aluminum-doped SiGe (F-43m) with a dopant concentration of 2.2×10²⁰ atoms/cm³ (0.926% of the germanium replaced), atomically ordered alloy, neutral dopants on a regular lattice, r2SCAN cell of the dopant-free crystal, SOC off by DFT (r2SCAN) (remark: not checked against measurements) → VBM position above E_F in the charged, jellium-compensated undoped cell with the same hole count 0.137 eV
the gas-phase silylation Al(CH3)2Cl + SiHCl3 → Al(SiCl3)(CH3)2 + HCl by ωB97X-D3(BJ) → S(TS) − S(separated reactants) at 298 K and 1 bar on the singlet spin surface -165.7 J/(mol K), ZPE contribution to ΔH‡ relative to the separated reactants on the singlet surface -5.7 kJ/mol
Pca2₁ ZrO2 with 6.25% Tb on cation sites, compensated by vacancies on 1.56% of O sites, cell and ions relaxed to zero stress, single Zr30Tb2O63 SQS cell by DFT (PBEsol) (remark: not checked against measurements) → polycrystalline bulk modulus in the Hill approximation 207 GPa, G_VRH 93 GPa
hydroxylated cubic bixbyite In2O3(111) at a bridging OH coverage of 3.4 per nm², band of the antisymmetric Mo-O stretch of O bonded to In and Mo (2 modes per cell) at the reacting site after the step O-H* + MoO2Cl2 → O-MoO2Cl* + HCl, cell area 1.8 nm² by r²SCAN+rVV10 (remark: such values missed their lab check in r2SCAN+rVV10; the product may have lower forms) → lowest harmonic frequency in the band 894 cm⁻¹, harmonic wavenumber of the highest mode in the band 907 cm⁻¹, ν̃_harm (E ⊥ surface) 907 cm⁻¹, harmonic vibrational frequency (E ∥ surface) 900 cm⁻¹
α-cristobalite SiO2(101) surface with 4.9 single silanol groups per nm², band of the antisymmetric N-C stretch of CH3 bonded to N (mixed with the rock of CH3 bonded to N; bend of OH bonded to Si; the lower in wavenumber of 2 such; one mode per cell) at the reacting site after the step O-H* + HfCp(NMe2)3 → O-Hf(C5H5)(NMe2)2* + HNMe2, cell area 1.6 nm² by DFT (PBEsol) (remark: not checked against measurements; the product may have lower forms) → absolute IR intensity A per cell (E-field perpendicular to the surface) 0.4 km/mol
bare Ir(111), N atom (bonded to 2 H and N, and to Ir of the surface; one of 2 alike) of intact adsorbed N2H4, coverage 0.98 per nm² by r²SCAN on r²SCAN+rVV10 geometries → Bader charge on N in the ground state -0.79 e, N Bader charge (core-hole state, incl. hole charge) -1.00 e, change in adsorbate Bader electron population from the ground state to the core-hole state (overestimates electron transfer) 0.70
Ga dangling bond back-bonded to three N atoms near the Si3N4/GaN(1-100) interface, 0.7 Å into the GaN from interface 1, total charge 0, reaction: Ga• + H2 → Ga-H + H by HISS (remark: one path at one site in one model; the end was held apart, and is no minimum; a doubtful saddle; no saddle lies above both ends; not checked against measurements) → reverse activation energy 0.00 eV
baddeleyite-type hafnium(IV) oxide, indium substitutional on hafnium (InHf), charge 0, spin 1/2, about C1 symmetry, nucleus: O with 2 Hf at 2.03 to 2.08 Å and 1 In at 2.09 Å, 2.72 Å from the atom with the most spin by hybrid DFT (HSE06) (remark: a lower, rearranged state exists) → Fermi contact hyperfine coupling a_iso of ¹⁷O -6.32 MHz, ¹⁷O axial hyperfine parameter b with A∥ = a + 2b -5.27 MHz, oxygen-17 quadrupole coupling constant (QCC) -2.56 MHz, η_EFG 0.73, Voronoi spin population of the atom 0.029 electrons, s-orbital spin population in the atom's PAW sphere 0.001 electrons
CuAu-ordered GaAlAs2 (P-4m2), Zr on Al's site, an ordered alloy by r²SCAN with HSE06 band edges (remark: this method missed its lab check on levels) → zero-phonon line for hole capture in charge state 0 1.24 eV, reorganization energy for hole capture by the q = 0 defect 0.10 eV, emission bandwidth at 300 K for hole capture by a center of charge 0 0.17 eV
a-SrTiO3, reaction Sr-O + H2O → Sr-OH + H-O of one molecule with one Sr-O bond, for cleavage of one typical Sr–O bond of length 2.59 Å, Sr center bound to 7 O, departing O bound to 1 Ti and 3 Sr, angles at O of 89°, 97° and 110° to the bond by PBE0-D3(BJ) on r²SCAN+rVV10 geometries (remark: not checked against measurements; a learned potential made the glass; other bonds change too; the search is unsure in glasses with a metal) → pre-reaction complex (PRC) formation energy from the free gas molecule and the empty glass host -0.19 eV
the aqueous equilibrium [Ti(OH)2(H2O)4]⁺ ⇌ [Ti(OH)3(H2O)3] + H⁺ by ωB97M-V/SMD//B3LYP-D4 with 12 explicit outer waters (remark: this method missed its lab check; the method's mean absolute error on like measurements is 1.6 log units) → acid ionization constant (pK_a) at 25 °C 8.7, standard Gibbs free energy of reaction at 25 °C 49.7 kJ/mol
pristine rhodium (111) substrate, C atom (in C8H10O2Ru; bonded to 2 H, C and Ru; one of 2 alike) of the adsorbed product of the step Ru(dmbd)(CO)3 → Ru(dmbd)(CO)2* + CO* (dmbd = 2,3-dimethylbutadiene), 1.01 nm⁻² coverage by RPBE ΔSCF on r²SCAN+rVV10 geometries (remark: its lab check passed, but had no case like this; the product may have lower forms; a charge-transfer final state, so the main line may lie higher) → E_B(C 1s) (E_F = 0, calibrated to one experimental line) 283.36 eV
gas-phase reaction CH3I → CH3 + I by PBE0-D3(BJ) → d(C-I) to the leaving ligand in the reactant 2.129 Å, total Wiberg-Mayer bond order to the leaving ligand 1.02, reciprocal of the compliance constant of the bond that breaks 225 N/m, total Bader charge of the departing ligand in the reactant complex 0.01 e, D_e to unrelaxed fragments 297 kJ/mol
the aqueous cleavage of the Si-C bond of Si(CH2SiH3)2(OH)-CH2SiH3 (a cluster model of SiC or SiCO) by HF, 3 further explicit waters, etchant at 1 mol/L, dissociative path by ωB97M-V/SMD//B3LYP-D4 (remark: this method missed its lab check; no saddle was found, so a constrained structure stands in for it) → relative electronic energy of transition state 2 (Si-C scission and H transfer, separated reactants as zero) 99.8 kJ/mol, electronic energy of the third transition state relative to the separated reactants (Si-F forms and 3 H transfers) 80.9 kJ/mol
OH-terminated 4H-SiC(0001) (one OH per surface Si atom), surface C atom (bonded to O and 3 Si; 2.2 Å below the adsorbate-free surface's top heavy atom) beside reacted F2 (split into F (on Si) and HF (with H from the slab, with no bond to the surface)), 1.02 nm⁻² coverage by r²SCAN on r²SCAN+rVV10 geometries (remark: an idealized termination; other products may be lower) → Bader charge on C in the ground state -1.55 e, C Bader charge (core-hole state, incl. hole charge) -1.46 e
NH3 adsorbed on GaN(0001), Cl-terminated at θ = 3/4 with respect to top Ga, coverage 0.95 per nm², reacted: its N on 1 Ga, Cl came loose from the slab, and in the surface 4 Ga-Cl bonds opened and 1 Ga-Cl bond formed by r²SCAN+rVV10 (remark: not checked against measurements; the slab has an unscreened polarization field; other products may be lower) → reaction energy for chemisorption from the gas, with reaction at the surface (negative = exothermic) -1.49 eV